Calculated properties

[PBE0-D3(BJ)/SMD//B3LYP-D4 with 12 explicit outer waters] the aqueous half-reaction [WO2F(OH)(H2O)2] + e⁻ ⇌ [WOF(OH)3]⁻ + H2O (remark: the method's mean absolute error on like measurements is 0.19 V): standard reduction potential E° versus the standard hydrogen electrode = -0.57 V
[LAK on r2SCAN geometries] amorphous In-Ga-Zn-O (In:Ga:Zn = 2:3:1), In atom (bonded to 6 O; 3.48 Å from the defect) at an O vacancy holding two H (charge 0; as two H on metals; the missing O was bonded to 1 In and 2 Ga; nearest metals Ga at 2.0 Å, In at 2.1 Å, Ga at 2.5 Å, In at 3.0 Å and Ga at 3.4 Å) (remark: such values missed their lab check, which had only other elements; a learned potential made the glass; the sign means little, as η is near 1): indium-115 quadrupolar coupling C_Q = 202 MHz
[DFT-PBEsol] HfO2 (polar orthorhombic, No. 29) doped with Al and V on 6.25% and 6.25% of the cation sites respectively, 0 GPa, one Hf28Al2V2O64 quasirandom supercell, spatially uniform +P to −P switching, cross-plane oxygen motion through Pbcm (remark: not checked against measurements): energy barrier to polarisation reversal, ΔE_b = 134.1 meV per formula unit, ΔE between final and initial polarization states, E_final − E_initial, with dopants kept on their original sites = -6.9 meV per formula unit, spontaneous polarisation along c, taken as half the switched charge = 89.0 μC/cm²
[transition-state theory on HSE06-D3(BJ)//r2SCAN+rVV10 with a ωB97M-V cluster correction] hydroxylated α-cristobalite SiO2(101) (single silanols, 4.9 OH/nm²), reaction O-H* + Ti(OEt)4 → O-Ti(OEt)3* + EtOH (first ligand exchange), in-plane supercell area of 1.63 nm² (remark: r2SCAN+rVV10 missed its lab check on barriers; the products lie above the transition state): log10 surface reaction rate constant (s⁻¹, from the adsorbed state, 100 °C) = 9.9, log10 surface reaction rate constant (s⁻¹, from the adsorbed state, 200 °C) = 10.4, log10 surface reaction rate constant (s⁻¹, from the adsorbed state, 300 °C) = 10.8, log10 surface reaction rate constant (s⁻¹, from the adsorbed state, 400 °C) = 11.1